Simulation summary

We ran r²SCAN+rVV10 on N2O adsorbed on bare α-quartz SiO2(0001), closed by siloxane bridges (coverage 0.70 per nm², intact) and found that its deformation energy of the surface is 0.00 eV, its deformation energy of the adsorbate is 0.00 eV, its interaction energy of the deformed adsorbate and surface is -0.22 eV, its nonlocal dispersion term of the adsorption energy is -0.12 eV, its zero-point energy change on adsorption is 0.02 eV and its highest harmonic wavenumber of the adsorbate is 2345 cm-1.
When AlMe2(OiPr) adsorbed on hydroxylated monoclinic HfO2(-111), with 2.3 terminal OH, 2.3 bridging OH and 2.3 H2O per nm² (0.76 intact molecules per nm²) is calculated with r²SCAN+rVV10, the deformation energy of the surface is 1.04 eV, the deformation energy of the adsorbate is 1.23 eV, the interaction energy of the deformed adsorbate and surface is -4.60 eV and the nonlocal dispersion term of the adsorption energy is -0.66 eV.
We ran r²SCAN+rVV10 on AlHMe2 adsorbed on fluorinated α-Al2O3(0001), with 15.3 bridging F per nm² (coverage 0.73 per nm², intact) and found that its deformation energy of the surface is 0.03 eV, its deformation energy of the adsorbate is 0.02 eV, its interaction energy of the deformed adsorbate and surface is -0.44 eV and its nonlocal dispersion term of the adsorption energy is -0.24 eV.
When hexafluorobutadiene adsorbed on Si(110), with one H on each top Si atom (0.80 intact molecules per nm²) is calculated with r²SCAN+rVV10, the deformation energy of the surface is 0.00 eV, the deformation energy of the adsorbate is 0.00 eV, the interaction energy of the deformed adsorbate and surface is -0.33 eV and the nonlocal dispersion term of the adsorption energy is -0.24 eV.